DFT results

Zr4Al7B (P-6m2) by r²SCAN -> DOS within ~0.4 eV of E$_{F}$ 0.326 states/eV per atom, frequency of the highest optical mode at Γ in the computed cell 483.7 cm^-1